## amorphous HfO2 with 6.7 OH/nm², tetrakis(dimethylamido)hafnium adsorbed on a full inhibitor layer of pinacolborane (bound by HBpin + H* → BC6H12O2* + H2; 3.3 per nm²), less one molecule per cell,, cell footprint 1.19 nm²
transition-state theory on r²SCAN+rVV10 results
remark: not checked against measurements; one patch of a glass that a learned potential made; with estimated vibrations
Arrhenius activation energy of molecular desorption at 250 °C: 0.81 eV
log10 A (s⁻¹), molecular desorption, 250 °C: 19.1
log10 of the first-order rate constant for molecular desorption in s⁻¹ at 150 °C: 9.4
log10 of the first-order rate constant for molecular desorption in s⁻¹ at 250 °C: 11.3
log10 of the first-order rate constant for molecular desorption in s⁻¹ at 350 °C: 12.5

## amorphous SiO2 with 4.1 OH per nm², (cyclopentadienyl)tris(dimethylamido)hafnium adsorbed on a full inhibitor layer of (dimethylamino)dimethyl(octyl)silane (bound by SiMe2(nOct)(NMe2) + H* → SiC10H23* + C2H7N; 2.8 per nm²), 1.45 nm² cell
transition-state theory on ωB97M-V//r²SCAN+rVV10 results
remark: not checked against measurements; one patch of a glass that a learned potential made; the slab has a lower form; with estimated vibrations
Arrhenius activation energy of molecular desorption at 250 °C: 1.13 eV
log10 of the first-order rate constant for molecular desorption in s⁻¹ at 150 °C: 5.7
log10 of the first-order rate constant for molecular desorption in s⁻¹ at 250 °C: 8.3
log10 of the first-order rate constant for molecular desorption in s⁻¹ at 350 °C: 10.0